crystal & symmetry & case & method & remark & result \\
\hline
hexagonal GaN & - & pair made of a Ge-for-Ga substitution and the N vacancy, net magnetization 1 μB (q = +1), 0 μB (q = 0) & DD-r²SCAN + one-dimensional multiphonon theory with HSE06 coupling & other routes probably dominate; such values missed their lab check badly, and real capture can be far faster & direct multiphonon electron capture cross-section at 300 K, charge state +1 3.3e-15 cm² \\
diamond cubic Si & Fd$\bar{3}$m, No. 227 & pair made of a substitutional N dopant and an O interstitial defect, net magnetization 0 μB (q = +1), 1 μB (q = 0) & HSE06 + one-dimensional multiphonon theory & one vibration describes it poorly; such values missed their lab check badly, and real capture can be far faster & hole-capture cross section of the 0 charge state at 300 K, direct multiphonon process 4e-14 cm²; hole-capture cross section of the 0 charge state at 150 K, direct multiphonon process 5.4e-14 cm²; hole-capture cross section of the 0 charge state at 450 K, direct multiphonon process 3.4e-14 cm²; hole capture coefficient C$_{p}$ at 300 K by direct multiphonon capture, initial charge state 0 6.2e-07 cm³/s; local Arrhenius activation energy of the cross-section for capturing a hole at charge 0, near 300 K -0.01 eV \\
BN & F-43m & Cu on B's site, net spin 3 μB at charge +1 and 2 μB at charge 0 & HISS + one-dimensional multiphonon theory with HSE06 coupling & such values missed their lab check badly, and real capture can be far faster & hole-capture cross section of the 0 charge state at 300 K, direct multiphonon process 3e-16 cm² \\
theta-Al$_{2}$O$_{3}$ & - & O vacancy, O site type: 3 × Al at mean 1.83 Å, spin polarization 0 μB at q = +2 and 1 μB at q = +1 & r²SCAN + one-dimensional multiphonon theory with HSE06 coupling & one charge is never the lowest (negative U); one vibration describes it poorly; from an extrapolated curve; near or past the s-wave limit, so it only shows fast capture; depends on where the coupling is taken; such values missed their lab check badly, and real capture can be far faster & direct multiphonon electron capture cross-section at 300 K, charge state +2 2.9e-13 cm² \\